DFT results

| formula | space group | case | functional | remark | result |
|---|---|---|---|---|---|
| Au₈Hf | I4/mmm | - | DFT (PBEsol) | - | N(E) within ~0.4 eV of EF 0.478 states/eV per atom |
| Ga₂In₃Y₃N₈ | Pm | neutral V_In center (site 3 of 3), 32-site supercell, all Δμ = 0 relative to the elemental phases | HSE06 hybrid DFT | doubtful: it includes the strain energy of another functional's geometry | formation energy 6.1 eV |
| TaSc₂BC | C2 | - | HSE06 hybrid DFT | - | N(E) within ~0.4 eV of EF 0.364 states/eV per atom; formation energy referenced to the C2/c phases of Sc₂TaC₂ and Sc₂TaB₂ -10.60 meV atom⁻¹ |
| SnGeSi₄ | P-3m1 | In_Sn center, substitution level 1/6 | DFT (PBEsol) | - | N(E) within ~0.4 eV of EF 0.131 states/eV per atom |
| RhMnBaP₂ | I-4m2 | Re_Mn center, substitution level 1/5 | HSE06 hybrid DFT | - | N(E) within ~0.4 eV of EF 0.325 states/eV per atom |
| Ti₃VC₃N(11-20) surface | R3m | slab thickness = 4.5 Å | HISS | - | N(E) within ~0.2 eV of EF 0.221 states/eV per atom |
| AlCd₂LiSe₄ | I-4 | neutral Li_Cd center (site 2 of 2), 40-site supercell, all Δμ = 0 relative to the elemental phases | HSE06 hybrid DFT | doubtful: it includes the strain energy of another functional's geometry | formation energy 0.8 eV |
| Al₂U | Fd-3m | Lu_U center, substitution level 1/8 | DFT (PBEsol) | - | substitutional energy -1.0 eV |
| GaHg₂CsSe₄(0 0 1) surface | I222 | slab thickness = 13.7 Å | r2SCAN meta-GGA | - | electron affinity χ 3.9 eV |
| Pt₂FeW(1 0 0) surface | I4/mmm | slab thickness = 3.8 Å | vdW-DF-C09 | doubtful: it includes the strain energy of another functional's geometry | surface energy σ 3.1 J m⁻² |
| CuNiZn2Si | P2/m | - | MACE-MPA-0 (machine-learned potential) | - | incompressibility 120 GPa |
| LaYPdCu | F-43m | (110) surface, 7.5 Å film | HSEsol+SOC | doubtful | N(E) within ~0.2 eV of EF 0.618 states/eV per atom |